Calculated properties

crystal	space group	theory	result
ordered MgS<sub>0.5</sub>Se<sub>0.5</sub>	No. 122	DFT-HSE06	theoretical E<sub>gap</sub> 3.99 eV
Zr<sub>2</sub>Sn<sub>2</sub>PtS<sub>10</sub>	No. 164	HSE06+D3(BJ)	theoretical smallest direct gap 1.841 eV; G<sub>VRH</sub> 33.06 GPa; Young's modulus (Voigt–Reuss–Hill average) 80.75 GPa; C<sub>11</sub> 165.0 GPa; C<sub>12</sub> 39.00 GPa; C<sub>13</sub> 15.91 GPa